At the PBEsol level, the (100) surface of Pb5Se3Te2 (space group C2/m) (12.7 Å film) shows a VBM depth below vacuum of 4.82 eV.
According to PBE, a 2H-SiC(101̄0) slab (space group P6₃mc, hexagonal) (slab thickness 13.3 Å, H-passivated) has a VBM depth below vacuum of 4.96 eV.
According to PBEsol, a GeZrO₄(100) slab (space group Cmmm, orthorhombic) (film 13.2 angstroms in thickness) has a VBM depth below vacuum of 7.73 eV.
At the HSEsol level, an Al₃InN₄(112̄0) slab (space group P3m1, trigonal) (film 8.0 angstroms in thickness) shows a VBM depth below vacuum of 6.12 eV.
According to r2SCAN, a GaIn₃N₄(112̄0) slab (space group R3m, rhombohedral) (film 3.4 angstroms in thickness) has a VBM depth below vacuum of 5.66 eV.
According to HSEsol, a VTaO₅(100) slab (space group Pmn2₁, orthorhombic) (film 3.8 angstroms in thickness) has a VBM depth below vacuum of 8.10 eV.
According to PBE, the (100) surface of Sr2HfTiO6 (space group I4/m) (11.3 Å film) has a VBM depth below vacuum of 6.09 eV.
At the vdW-DF-cx level, a nanosheet of alpha-SnO (4 ML) shows a VBM depth below vacuum of 4.09 eV. When SnO (P4/nmm) is measured, the ionisation energy is 4.65 eV (film, p-type, measured in air, photoelectron spectroscopy in air).
According to PBEsol, a Bi₂AlGa(112̄0) slab (space group P3m1, trigonal) (film 6.7 angstroms in thickness) has a VBM depth below vacuum of 4.54 eV.
According to PBE+D3(BJ), a nanosheet of MoNbS₄ (space group Cm, monoclinic) (number of layers: 1) has a VBM depth below vacuum of 5.94 eV.
At the PBE level, the (10-10) surface of PbZnSSe (space group P63mc) (6.8 Å film) shows a VBM depth below vacuum of 5.40 eV.
At the PW91 level, a neutral Se-on-W antisite (next to 4 S and 2 Se) in a sheet of W2MoS4Se2 (27-atom cell) (remark: doubtful) shows a VBM depth below vacuum of 5.29 eV.
At the PBE level, an alpha-cristobalite SiO₂(001) slab (film 10.6 angstroms in thickness) shows a VBM depth below vacuum of 8.15 eV. Experiment gives SiO2 (amorphous) an ionisation energy of 9.4 eV.
According to r2SCAN+rVV10, a nanosheet of Sb₂Te₃ (space group R3̄m, rhombohedral) (3 ML) has a VBM depth below vacuum of 4.60 eV.
According to PBE, a Zn₂Te₃O₈(001) slab (space group C2/c, monoclinic) (film 5.8 angstroms in thickness) has a VBM depth below vacuum of 5.78 eV.
At the PBE level, a GeSi₂N₄(010) slab (space group P2₁/m, monoclinic) (film 7.5 angstroms in thickness) shows a VBM depth below vacuum of 5.82 eV.